Computed values

- WCu5 (R-3c, rhombohedral): MACE-MPA-0 (machine-learned potential) shear modulus (Hill average) 52.41 GPa, Young's modulus (Hill average) 143.5 GPa, elastic constant C11 278.8 GPa, elastic constant C12 176.6 GPa, elastic constant C13 118.5 GPa, elastic constant C33 268.5 GPa
- HfNb2 (Fd-3m, cubic): SevenNet-l3i5 (machine-learned potential) shear modulus (Hill average) 5.31 GPa, Young's modulus (Hill average) 15.72 GPa, elastic constant C11 156.0 GPa, elastic constant C12 131.0 GPa, elastic constant C44 2.74 GPa, Poisson's ratio (Hill average) 0.481